Ba2ScAuO6 (space group Fm-3m, no. 225); HSE06 (remark: without LO-TO splitting); highest-frequency Γ mode without LO–TO splitting 736 1/cm
CaAg2Sn3 (space group P6/mmm, no. 191), with the lattice vectors of BaAg2Sn3; HSEsol (remark: without LO-TO splitting); highest-frequency Γ mode without LO–TO splitting 169 1/cm
Sb2AlNAs2 (space group P3m1, no. 156); PET-OMAD-S (machine-learned potential) (remark: without LO-TO splitting); highest-frequency Γ mode without LO–TO splitting 387 1/cm
AgCuTlInS4 (space group I-4), on the lattice of AgCuTlInSe4; PET-OMat-S (machine-learned potential) (remark: without LO-TO splitting); highest-frequency Γ mode without LO–TO splitting 237 1/cm
Sn2ZrSiO6 (space group R3, no. 146); rVV10 (remark: without LO-TO splitting); highest-frequency Γ mode without LO–TO splitting 658 1/cm
Ba3Li2Zn (space group P4/mmm, no. 123); HSE06 (remark: without LO-TO splitting); highest-frequency Γ mode without LO–TO splitting 212 1/cm
VMo2 (space group Cmcm, no. 63); SevenNet-0 (machine-learned potential) (remark: doubtful: it relaxed to a cell whose proportions differ from the given one's by over 8%; without LO-TO splitting); highest-frequency Γ mode without LO–TO splitting 214 1/cm
Ti2AuB2 (space group Cmmm, no. 65); HSE06 (remark: without LO-TO splitting); highest-frequency Γ mode without LO–TO splitting 864 1/cm